Compound; Space group; System; Functional; Remark; Result
SiHI2 adsorbed on Si-terminated Mo3Si(110) with 8.9 × 10¹⁴ atoms/cm² of predeposited Si; -; periodic surface cell of 1.35 square nanometres; rev-vdW-DF2; "this method missed its lab check on clean surfaces; an adsorbed state may be short-lived"; "formation energy relative to HI(g), SiH4(g) and H2(g) -2.53 eV; ΔE_ads relative to the clean surface (positive = weaker adsorption) 0.80 eV"
amorphous Ga-Zn mixed oxide with a molar Ga-to-Zn ratio of 1:1; -; O atom (bonded to 2 Ga and 1 Zn at 1.83 to 2.01 Å), melt-quench model no. 4, without defects; LAK on r²SCAN geometries; "such values missed their lab check; a learned potential made the glass"; C_Q(¹⁷O) 3.55 MHz
bare In0.5Ga0.5As(110) following chlorine adsorption, 16.5 × 10¹⁴ cm⁻² Cl added; -; in-plane supercell area: 1.46 nm2; rev-vdW-DF2//r²SCAN+rVV10; "a rebuilt layer, which a real surface needn't reach; r2SCAN+rVV10 missed its lab check on level shifts; the alloy is an ordered stand-in"; modification-induced vacuum level shift, measured against the potential deep inside the slab 1.92 eV
amorphous 2:3:1 indium-gallium-zinc oxide; -; "O atom (bonded to 1 In and 2 Zn; 3.02 Å from the defect) at an O vacancy holding one H (charge -1; as H on metal; the missing O was bonded to 1 In, 1 Ga and 2 Zn; nearest metals Zn at 1.8 Å, Zn at 1.9 Å, Ga at 2.1 Å, In at 2.4 Å and In at 3.4 Å)"; HSE06 on r²SCAN geometries; "such values missed their lab check; a learned potential made the glass; metals trap two of the electrons, and in HSE06 such forms are almost never as stable as charge +1"; C_Q(¹⁷O) 3.11 MHz
A-lanthana; -; complex formed by Sr on the La site and Si on the La site, charge +1, spin 1/2, about C1 symmetry, nucleus: Si with 4 O at 1.65 to 1.67 Å, part of the defect, 3.4 Å from the atom with the most spin; HSE06 hybrid DFT; a lower, rearranged state exists; "net spin within the atom's Voronoi cell -0.001 electrons; p-projected spin magnetization within the atom's PAW sphere -0.001 electrons; d-projected spin magnetization within the atom's PAW sphere 0.001 electrons"
cubic gallium arsenide; -; complex formed by interstitial H and O on the As site, N↑ − N↓ equivalent to 1 μB at q = +1 and 0 μB at q = 0, higher-lying local minimum at q = 0; r2SCAN meta-GGA; "one charge is never the lowest (negative U); it has rearranged away from the named sites; from an extrapolated curve; such values missed their lab check"; Franck–Condon shift d_FC in charge state +1, from the geometry of charge state 0 0.76 eV
gas-phase dissociative electron attachment e⁻ + BMe2(hfac) → BMe(hfac) + CH3⁻; -; hfac: hexafluoroacetylacetonato; B2GP-PLYP-D3(BJ)//ωB97X-D3(BJ); not checked against measurements; thermodynamic energy threshold E_thr at 0 K 1.73 eV
the reaction SiH3Cl* → SiH2Cl* + H* on Si-terminated tetragonal MoSi2(112) precovered with 1.8 C6H6 per nm²; -; 1.65 nm² cell; rev-vdW-DF2; "this method missed its lab check on clean surfaces' barriers; an adsorbed state may be short-lived; DFT didn't follow the whole path"; reverse activation barrier from the separately adsorbed products 1.06 eV
the second transition state in the aqueous cleavage of the Hf-O bond of Hf(OH)2F-OHf(OH)3 (a cluster model of HfO2) by H2O2 (keeping its O-O bond); -; "3 further explicit waters, etchant at 1 mol/L, a path on which the metal first binds the new group; at this point: H transfer"; B3LYP-D4/C-PCM; -; magnitude of the imaginary frequency ν‡ 63 cm⁻¹
CH2C(O)CHCCH adsorbed on Al/Ru-terminated RuAl(110); -; -; RPBE//rev-vdW-DF2; the same calculation in rev-vdW-DF2 missed its lab check; formation energy relative to CH4(g), H2O(g) and H2(g) 6.93 eV
Ge4SeS3; P-1; Ti on Ge's site, an ordered alloy, on the 2i site with 3 S neighbours at a mean 2.44 Å; HSE06 hybrid DFT; "less sure for a partly filled d or f shell; this method missed its lab check"; "charge-state transition level (1+/0) referenced to the VBM 0.64 eV; charge-state transition level (1+/0) under the CBM 0.99 eV"
amorphous In-Ga-Zn oxide (In:Ga:Zn = 1:4:1); -; "O atom (of a hydroxyl; neighbours Ga at 2.03 Å (which has 5 O), In at 2.22 Å (6 O), In at 2.23 Å (5 O); H at 0.963 Å; 0.96 Å from the defect) at interstitial H (charge +1; as a hydroxyl; nearest metals Zn at 2.4 Å, Ga at 2.5 Å, Ga at 2.5 Å, In at 2.7 Å and In at 2.8 Å), 1 eV broadening, energy scale calibrated to ZnO's measured peak"; r²SCAN with a full core hole; "not checked against measurements; a learned potential made the glass"; "absolute height of the 1st of 2 peaks in the oxygen K-edge absorption spectrum 1.58 Mb; maximum cross-section σ_max of O K-edge absorption peak 2 of 2 0.71 Mb"
bilayer of MoSiGeN4 (N-Si-N-Mo-N-Ge-N from the bottom) in AbBcBbA CbBaBbC stacking; -; atomic planes listed from the bottom, A/B/C for anions and a/b/c for cations; HSE06-D3(BJ) on r²SCAN+rVV10 geometries; not checked against measurements; potential step (top vacuum minus bottom vacuum) -1047.7 mV
4H-SiC; P63mc; vanadium (V, which isn't a vacancy) on Si's site next to interstitial F, 4H polytype, charge +2, on the Si site with 4 C at 1.88 to 1.89 Å, atom: C with 1 F at 1.46 Å and 3 Si at 1.87 Å, 1.5 Å from the defect; HSE06 ΔSCF on r²SCAN geometries; such values missed their lab check; "C 1s binding energy shift with respect to the corresponding site in the pristine bulk 2.95 eV; C 1s BE shift referenced to the mean over C sites in the pristine host 2.98 eV"
elementary step IrCl(CO)3* → Ir(CO)3* + Cl* on Cl-covered Ir(111) with 6.8 preadsorbed Cl atoms per nm²; -; periodic surface cell of 1.03 square nanometres; rev-vdW-DF2; "the barrier may be too high, as the path starts above the reactants' lowest state; the saddle has no imaginary mode on a rigid slab"; "d(Ir–Cl) at the transition state for the bond being cleaved 3.47 Å; Q_ads^TS (Bader, net) -0.20 e; ZPVE correction to the forward barrier height 0.00 eV"
hydroxylated rutile SnO2(110), with 4.7 terminal OH and 4.7 bridging OH per nm²; -; ordered monolayer of the aminosilane C12H29NSi (O-H* + R-SiMe2(NMe2) → O-SiMe2R* + HNMe2, R = octyl), 3.11 molecules per nm², 2 per cell; optB88-vdW on rev-vdW-DF2 geometries; "not checked against measurements; sensitive to the slab's thickness"; SAM formation energy per molecule vs the unfunctionalized surface and gas-phase precursor (negative if exothermic) -1.00 eV
β-Si3N4(0001) with 6.0 NH2 and 6.0 NH per nm²; -; "etch step (*N)2(*NH)Hf(NH2) + HF(g) + H2O(g) → (*N)2(*NH)HfF + H2O(g) + NH3(g) (HF replacing NH2, with H2O as the proton's relay; Hf in place of the reacting Si atom; the site also has a dative bond to *NH), 1.50 nm² cell"; rev-vdW-DF2//r²SCAN+rVV10; "not checked against measurements; a proton is already shared or passed in the adsorbed state"; total binding energy of the two coadsorbed reactants relative to the free molecules and surface (negative if bound) -1.68 eV
gaseous GaH2(hmds); -; name: (bis(trimethylsilyl)amido)dihydridogallium; binary-encounter-Bethe (BEB) theory on Hartree-Fock orbitals with an ωB97M-V threshold; not checked against measurements; "total electron-impact ionization cross section Q_ion(10 eV) 0.192 Å²; total electron-impact ionization cross section Q_ion(12 eV) 0.757 Å²; total electron-impact ionization cross section Q_ion(15 eV) 3.11 Å²; total electron-impact ionization cross section Q_ion(20 eV) 9.95 Å²; total electron-impact ionization cross section Q_ion(30 eV) 19.5 Å²; total electron-impact ionization cross section Q_ion(50 eV) 27.2 Å²"
Ga3AlP4; P-43m; C on Ga's site, an ordered alloy; r2SCAN meta-GGA; -; "unpaired electron number in the q = +1 state 0.0; unpaired electron number in the q = 0 state 1; unpaired electron number in the q = -1 state 0.0; local magnetic moment on the C atom in charge state 0, within its PAW sphere 0.28 Bohr magnetons"
bare Si(001)-2×1; -; band of the scissor of PH2 bonded to Si (one mode per cell) at the reacting site after the step PH3(g) → PH2* + H* (at the two atoms of one dimer (bare Si and bare Ge)), slab model with a cell area of 2.4 nm²; r²SCAN+rVV10; "not checked against measurements; the product may have lower forms"; surface-normal component of the infrared intensity per cell 2.1 km/mol
bixbyite indium(III) oxide; -; complex formed by N on the O site and Ga on the In site, charge +3, spin 1, on the In site with 6 O at a mean 2.19 Å, about C1 symmetry, nucleus: In with 6 O at 2.09 to 2.44 Å, 3.3 Å from the atom with the most spin; r²SCAN on HSE06 geometries; the ground state is unsure; "e²Qq/h of ¹¹⁵In 197 MHz; net spin within the atom's Voronoi cell 0.008 electrons"
an O vacancy near the interface of monoclinic ZrO2(001) on amorphous SiO2; -; 1.9 Å into the amorphous SiO2 from interface 2, at a site bonded to 2 Si; HISS; "one site in one model; a metastable level in HSE06; not converged with the cell's size; the same calculation in HSE06 missed its lab check"; E(+2/+1) − E_v, m-ZrO2 5.15 eV
alpha-aluminum oxide; -; complex formed by Zn on the Al site and C on the Al site, charge +1, spin 1/2, about C1 symmetry, nucleus: C with 3 O at 1.28 to 1.30 Å, part of the defect, 2.83 Å from the atom with the most spin; HSE06 hybrid DFT; -; "¹³C isotropic hyperfine parameter a_iso -0.10 MHz; dipolar ¹³C hyperfine coupling constant T (A∥ = a_iso + 2T) 0.79 MHz; net spin within the atom's Voronoi cell 0.000 electrons"
CoSi2 (cobalt disilicide); Fm-3m; random vacancies on the Si sublattice, 12.1 per 100 lattice sites, i.e. 18% of the Si sublattice, ferromagnetic initialization, static lattice, directionally averaged; r²SCAN + Kubo-Greenwood on PBEsol geometries; "the true value may be far higher, owing to localization; the lattice partly rebuilt itself on relaxing; a cell changed shape, which a film might not allow; not fully relaxed; this functional tends to overestimate metals' moments"; "spin-up residual resistivity (spin parallel to the initial moments) 590 μΩ·cm; spin-down residual resistivity (spin antiparallel to the initial moments) 660 μΩ·cm"
amorphous Ga-Zn mixed oxide with a molar Ga-to-Zn ratio of 5:1; -; "O atom (bonded to 2 Ga and 2 Zn; 2.95 Å from the defect) at an O vacancy (charge 0; the missing O was bonded to 3 Ga; nearest metals Ga at 1.4 Å, Ga at 1.6 Å, Ga at 2.0 Å, Ga at 2.8 Å and Zn at 3.1 Å)"; HSE06 on r²SCAN geometries; "such values missed their lab check; a learned potential made the glass; the sign means little, as η is near 1"; C_Q(¹⁷O) 3.04 MHz
m-zirconium dioxide; -; complex formed by N on the O site and F on the O site, charge -1, spin 1/2, on the O site with 4 Zr at a mean 2.21 Å and the O site with 3 Zr at a mean 2.09 Å, about C1 symmetry, nucleus: Zr with 7 O at 2.08 to 2.26 Å, 3.24 Å from the atom with the most spin; HSE06 hybrid DFT; "hardly checked against measurements for such a metal; much of the isotropic part may be the PAW potential's error; the isotropic part is numerically unsure by about 3 MHz; the orbital term is left out, and may be large; the isotropic part lacks core polarization"; "⁹¹Zr hyperfine interaction tensor eigenvalue closest to zero 19.0 MHz; ⁹¹Zr hyperfine interaction tensor eigenvalue of second-largest magnitude 38.0 MHz; largest-magnitude principal value of the ⁹¹Zr hyperfine tensor 42.5 MHz"
amorphous SiO2 on amorphous InGaZnO4 (model 2); -; "O atom (bonded to 1 Si at 1.60 Å and 1 In at 2.08 Å with an angle of 135°; 2.4 Å from the defect's centre; 0.7 Å into the amorphous SiO2 from the interface) at interstitial H (charge +1; 0.6 Å into the amorphous InGaZnO4 from the interface) in a stack"; HSE06 ΔSCF; "atoms' shifts narrowly missed their lab check; one small model of the interface; atoms move off their sites; includes this model's interface dipole"; O 1s BE shift (reference: mean peak position inside the amorphous InGaZnO4, defect absent) 1.32 eV
ordered Hf0.5Zr0.5O2; Pc; complex formed by Al on the Zr site and Al on the Zr site, polar orthorhombic phase, Hf and Zr in alternate (001) planes, charge -1, spin 1/2, about C1 symmetry, nucleus: Al with 5 O at 1.86 to 2.20 Å, part of the defect, 2.74 Å from the atom with the most spin; HSE06 hybrid DFT; "this charge is never the stable one; the isotropic part lacks core polarization"; "aluminum-27 A-tensor principal value closest to zero -3.41 MHz; intermediate-magnitude principal component of A(²⁷Al) -5.16 MHz; aluminum-27 A-tensor principal value with the largest magnitude -5.26 MHz"
gas-phase reaction MoH2Cp2 + Si(CH3)(OSiH3)3 → MoH2(CH3)Cp + Si(OSiH3)3(cyclo[CHCHCHCHCH]); -; "second reactant: a molecular model of a methyl; surface modeled: a low-k organosilicate"; r²SCAN-D4//ωB97X-D3(BJ); not checked against measurements; heat of reaction ΔH at 298 K 295.8 kJ/mol
gas-phase dissociation IrCp(vtms)(CO)⁻ → IrCp(CO)⁻ + SiMe3(vinyl); -; vtms: vinyltrimethylsilane; ωB97M-V//ωB97X-D3(BJ); "not checked against measurements; the ion is at best metastable; a dipole-bound anion wouldn't show in this basis"; 0 K dissociation energy 1.07 eV
TaN (tantalum nitride); P-62m; interstitial Mn; r2SCAN meta-GGA; "not checked against measurements; may not be converged with the cell's size"; E_sol(Mn) vs. bulk Mn 7.35 eV
polar Pca2_1 Hf0.5Zr0.5O2(001) slab between two RuAl(110) electrodes held at the same potential; -; 10 cation planes in the ordered alloy film, lattice mismatch taken up by straining the CsCl-type RuAl, sharp-interface monodomain model, polarization relative to the cubic fluorite parent; HSE06 band edges on the r²SCAN+rVV10 line-up; this method missed its lab check; "Φ_n (P pointing away from the interface) 2.07 eV; electron Schottky barrier height with polarization pointing toward the interface 2.11 eV; hole barrier height for polarization directed away from the interface 3.70 eV; hole barrier height for polarization directed toward the interface 3.66 eV"